Calculated properties

ωB97M-V//ωB97X-D3(BJ) gives the gas-phase dissociation FeCp(NH2) → Fe(NH2) + Cp (remark: not checked against measurements; a ground state's spin is unsure) a bond dissociation energy at 0 K of 3.83 eV.
r²SCAN-D4//ωB97X-D3(BJ) predicts that the gas-phase dissociation In(NHMe)3 → In(NHMe)2 + NHMe (remark: not checked against measurements) has a bond dissociation energy at 0 K of 2.29 eV.
PBE0-D3(BJ)//ωB97X-D3(BJ) predicts that the gas-phase dissociation CH2FCH=CH2 → allyl + F (parent molecule: 3-fluoropropene, allyl: allyl radical) (remark: not checked against measurements) has a bond dissociation energy at 0 K of 4.00 eV.
r²SCAN-D4//ωB97X-D3(BJ) predicts that the gas-phase dissociation Fe(CO)3(N2) → Fe(CO)2(N2) + CO (remark: not checked against measurements; a ground state's spin is unsure) has a bond dissociation energy at 0 K of 1.62 eV.
ωB97M-V//ωB97X-D3(BJ) predicts that the removal of one chlorine atom from an isolated SnClI3 molecule to leave SnI3 (remark: not checked against measurements) has a bond dissociation energy at 0 K of 3.41 eV.
PBE0-D3(BJ)//ωB97X-D3(BJ) predicts that the BH2 + NCO dissociation channel of the isolated BH2(NCO) molecule (remark: not checked against measurements) has a bond dissociation energy at 0 K of 5.88 eV.
B2GP-PLYP-D3(BJ)//ωB97X-D3(BJ) predicts that the removal of one sulfur atom from an isolated MoSCl4 molecule to leave MoCl4 (remark: not checked against measurements) has a bond dissociation energy at 0 K of 3.39 eV.
B2GP-PLYP-D3(BJ)//ωB97X-D3(BJ) predicts that the removal of one iodine atom from an isolated RuI(CO)3 molecule to leave Ru(CO)3 (remark: not checked against measurements) has a bond dissociation energy at 0 K of 2.33 eV.